Simulation summary

crystal	symmetry	system	method	remark	result
isolated system of one neutral boron atom and one neutral cesium atom	-	projectile: Cs, target: B at rest, energy: lab frame, scattering: classical, potential: repulsive part, state: lowest found	scalar-relativistic r2SCAN	not checked against measurements; the basis may hold a barely bound electron too tightly	nuclear stopping cross-section ε_n at an incident energy of 13295 eV 1370 eV Å²; nuclear stopping cross-section ε_n at an incident energy of 39884 eV 1710 eV Å²
m-phase ZrO2 (P21/c) containing gadolinium at 12.5% and niobium at 12.5% of all cations	-	fully relaxed, single Zr24Gd4Nb4O64 SQS	r2SCAN+rVV10	-	average clamped static dielectric constant 21.8; lowest principal low-frequency permittivity at constant strain, electronic plus ionic 17.1; median principal value of the static relative permittivity tensor, constant strain 23.2; largest eigenvalue of the static dielectric tensor at fixed strain 25.1
orthorhombic NiSi (nickel monosilicide)	Pnma, No. 62	MnP prototype, b < a < c setting, [001] tensile loading, other stresses relaxed to zero	r²SCAN	-	ΔV/V_0 at 1% tensile strain 0.4 %; ΔV/V_0 at 2.5% tensile strain 0.9 %; ΔV/V_0 at 5% tensile strain 1.8 %; ΔV/V_0 at 7.5% tensile strain 2.0 %; ΔV/V_0 at 10% tensile strain 2.6 %; ΔV/V_0 at 12.5% tensile strain 3.3 %
SiCl4 adsorbed on α-cristobalite SiO2(101) with 2.4 OSiMe3 and 2.4 OH per nm²	-	coverage 0.61 per nm², intact	rev-vdW-DF2//r2SCAN+rVV10	not checked against measurements; distant slab atoms move, so it may depend on the cell's size; one of several forms of this termination	adsorption energy E_ads (negative = exothermic) -0.34 eV
reaction Rh(acac)(CO)2* + O* → Rh(CH3C(O)CHC(CH2)O)(CO)2* + OH* on Rh(211)	-	acac: acetylacetonate	rev-vdW-DF2	this method puts whole depositions too far uphill	reaction energy E_rxn, non-interacting separate adsorbates -0.39 eV
electron ionization of gaseous ZrCl4(AsH3) with neutral loss of ZrCl4 to leave AsH3⁺ and 2 free electrons	-	-	r2SCAN-D4//ωB97X-D3(BJ)	not checked against measurements	thermochemical onset at 0 K 9.97 eV
bare ruthenium(0001)	-	reaction Hf(NMe2)4 → Hf(NMe2)3* + NMe2* (Hf(NMe2)4 = tetrakis(dimethylamido)hafnium) at a full inhibitor layer of acetic acid (bound by AcOH → C2H3O2* + ½ H2; 7.6 per nm²), less one molecule per cell,, 1.57 nm² supercell, gas pressure 10 Pa	transition-state theory on rev-vdW-DF2//r2SCAN+rVV10	not checked against measurements; a surface atom is drawn up, over an unknown barrier; from a constrained structure, not a true saddle; the final products' energy is unknown; with estimated vibrations	base-10 logarithm of the per-site net rate in s⁻¹ at 150 °C, assuming no competing reactions -62.9; base-10 logarithm of the per-site net rate in s⁻¹ at 250 °C, assuming no competing reactions -52.2; base-10 logarithm of the per-site net rate in s⁻¹ at 350 °C, assuming no competing reactions -44.8
bare α-Al2O3(0001)	-	recoil ejection of Al from the surface, kick along the outward normal to the Al atom, which has 6 Al-O bonds to the surface and lies 1.01 Å below the highest atom, 1.37 nm² cell at 0 K, one trajectory after a recoil of 25.2 eV	r2SCAN molecular dynamics	-	E_kin,⊥ of the Al atom at 34.21 fs 7.99 eV; E_kin,⊥ of the Al atom at 40.36 fs 6.77 eV; E_kin,⊥ of the Al atom at 48.51 fs 5.33 eV; E_kin,⊥ of the Al atom at 56.12 fs 4.30 eV; E_kin,⊥ of the Al atom at 66.42 fs 3.30 eV; E_kin,⊥ of the Al atom at 78.17 fs 2.55 eV
orthorhombic Si2ON2 (disilicon dinitride oxide)	Cmc2_1, No. 36	Mn in an interstitial position (Mn(i))	HSE06	-	nearest-neighbor Mn-O distance (charge state +2) 2.18 Å; nearest-neighbor Mn-O distance (charge state +1) 2.16 Å; nearest-neighbor Mn-O distance (charge state -1) 2.33 Å; nearest-neighbor Mn-N distance (charge state -3) 2.02 Å
otherwise H-passivated Ge(001)-2×1 surface	-	reaction B2H6(g) → BH3* + BH3(g) (dissociative adsorption; one BH3 stays on the Ge atom) at the two atoms of one dimer (bare Ge and bare Si), 2.56 nm² slab cell	HSE06-D3(BJ)//r2SCAN+rVV10	r2SCAN+rVV10 missed its lab check on barriers; the products lie above the transition state; the saddle covers only part of the step	E_a from the adsorbed state 0.23 eV; saddle-point energy relative to the separated reactants -0.13 eV; maximum uphill energy along the full pathway through desorption, from any state to any later one 0.65 eV
Nb_W in freestanding 1L WS2 (2H phase, biaxial strain ε = −2%)	-	-	r2SCAN+rVV10	depends on the cell's size; a carrier spreads over the cell; such values missed their lab check	charge-state transition level (0/-1) referenced to the VBM 0.50 eV; charge-state transition level (0/-1) under the CBM 1.60 eV; position of the 0/-1 defect transition level relative to E_vac -5.36 eV
tetragonal (P42/nmc) ZrO2 with uncompensated vacancies on 3.12% of the O sites	-	clamped to the polar phase's (111) plane at 0% biaxial strain, in its own lowest orientation, Zr32O62 cell	r²SCAN	the same calculation in r2SCAN+rVV10 missed its lab check	average clamped static dielectric constant 54.1; out-of-plane static permittivity at fixed strain, fourfold axis about 55° from the film normal 57.3; lowest principal low-frequency permittivity at constant strain, electronic plus ionic 18.4; median principal value of the static relative permittivity tensor, constant strain 66.1; largest eigenvalue of the static dielectric tensor at fixed strain 77.8